Task: estimate the r²SCAN result for CdZr4N3 (space group P63/mmc).
Answer: formation energy -1.5 eV per atom